cyclo[CH2CH2CH2CH2CHCH] adsorbed on Si-terminated C49-TiSi2(021) (axes a < c < b); rev-vdW-DF2 (remark: this method missed its lab check on binding energies); adsorption free energy in the harmonic approximation at 200 °C and 10 Pa 0.18 eV; adsorption free energy in the harmonic approximation at 300 °C and 10 Pa 0.46 eV; adsorption free energy in the harmonic approximation at 400 °C and 10 Pa 0.74 eV